First-principles data

When a Ga atom (bonded to 4 O; 3.74 Å from the defect) at interstitial H (charge -1; as a hydroxyl; nearest metals Zn at 2.3 Å, Ga at 2.5 Å, Ga at 2.5 Å, Zn at 2.6 Å and Zn at 2.8 Å) in amorphous In-Ga-Zn oxide (In:Ga:Zn = 2:1:2) is calculated with LAK on r2SCAN geometries (remark: such values missed their lab check; a learned potential made the glass; metals trap two of the electrons, and in HSE06 such forms are almost never as stable as charge +1), the quadrupole coupling C_Q of ⁷¹Ga is 19.3 MHz.
We ran ωB97M-V/SMD//B3LYP-D4 on B–O scission by HF(aq) + H3O⁺(aq) in borosilicate glass modeled as the B(OH)F–OSi(OH)3 cluster (with 3 extra waters treated explicitly, 1 mol L⁻¹ preassembled etchant, via an associative path other than the lowest path identified) (remark: this method missed its lab check; rough, as a constrained structure stands in for a saddle) and found that its Gibbs energy barrier at 25 °C (largest rise from the reactants or any minimum reached first) is 46.8 kJ/mol.
We ran hybrid DFT (HSE06) on interstitial H near the SiO2/GaN interfaces on both polar faces (defect 5.0 Å deep in GaN from interface 1, gallium face (0001) in contact with SiO2, attached to 1 N when its charge is +1 and 3 Ga when it is -1) (remark: one site in one model; this method missed its lab check; includes rebonding) and found that its mass-weighted displacement ΔQ between the charge states (+1/-1) is 8.6 amu^½ Å.
We ran HSE06 (relaxed in HSE06) on O_i in a-In-Ga-Zn-O (In:Ga:Zn = 2:3:1) (E_F at the CBM, referenced to ½O2) (remark: a learned potential made the glass; not checked against measurements, and a related check on crystals missed) and found that its standard deviation over sites of the formation energy (charge 0) is 0.23 eV, its standard deviation over sites of the formation energy (charge -1) is 0.31 eV and its standard deviation over sites of the formation energy (charge -2) is 0.36 eV.
When the ISF lying in the (111) plane of Ge (Fd-3m, no. 227) (short supercell) is calculated with HSE06 on r2SCAN geometries (remark: the same calculation in r2SCAN missed its lab check on alloys), the fault energy is 68.9 mJ/m².
When C on O's site next to Si on Hf's site in monoclinic HfO2 (P21/c) (in its lowest form at each charge) is calculated with DFT (r2SCAN) (remark: the supercell may bias an open shell's anisotropy; not checked against measurements), the slope of the formation energy with tensile biaxial strain in the (001) plane (charge +3, Fermi level at the valence band top) is -65 meV/% and the slope of the formation energy with tensile strain under uniaxial stress along [100] (charge +3, Fermi level at the valence band top) is -14 meV/%.
We ran r2SCAN + SOC + Boltzmann transport with a constant mean free path on As1 Ca1 Pt1 (I41md, no. 109) (structure optimized with r2SCAN) (remark: the same calculation in r2SCAN missed its lab check; so anisotropic that a polycrystal's value can lie far from the mean) and found that its apparent carrier density from the size of the mean Hall coefficient at 295 K is 1.42 ×10²² cm⁻³ and its Hall mobility at 295 K per nm of mean free path is 1.82 cm²/(V s).
When the fluorine–aluminum neutral-atom pair in isolation (positive sign corresponds to δ+ on Al, lowest electronic state obtained) is calculated with scalar-relativistic r2SCAN, the dipole moment (0.1 Å apart) is 1.94 D, the dipole moment (0.125 Å apart) is -0.78 D, the dipole moment (0.15 Å apart) is -1.24 D, the dipole moment (0.2 Å apart) is -1.42 D, the dipole moment (0.25 Å apart) is -1.58 D and the dipole moment (0.3 Å apart) is -2.58 D.
We ran r2SCAN+rVV10 with HSE06 band edges on Na on As's site in As2Se3 (C2/m) (on the 4i site with 3 Se neighbours at a mean 2.47 Å, in the growth that favours it most, with chemical potentials relative to the elements of -2.25 eV for Na and -0.31 eV for As) (remark: not converged with the cell's size; not checked against measurements) and found that its formation energy with Fermi level at valence band top (charge 0) is 0.93 eV, its formation energy with Fermi level at valence band top (charge -2) is 1.35 eV and its formation energy with Fermi level in mid gap is 0.29 eV.
We ran RPBE//rev-vdW-DF2 on RuCl2(CO)(a) → RuCl2(a) + CO(a) on the ruthenium (0001) surface and found that its activation barrier from the adsorbed reactant is 0.00 eV.
We ran r2SCAN with HSE06 band edges + a hydrogenic model with r2SCAN's band mass on Li at an interstitial site in B-Ta2O5 (C2/c, no. 15) (remark: a lower state may be missing; not converged with the cell's size; the host's gap is unsure) and found that its transition level above valence band (+1/0) is 4.71 eV and its transition level below conduction band (+1/0) is 0.03 eV.
We ran HSE06//r2SCAN+rVV10 on hydroxylated wurtzite ZnO(0001), with 5.6 bridging OH per nm², after adsorbing 1.8 HCl per nm² (1.08 nm² cell) (remark: a rebuilt layer, which a real surface needn't reach; the polar slab has an unscreened field) and found that its shift of the vacuum level from the unmodified surface (against the potential deep in the slab) is 1.56 eV.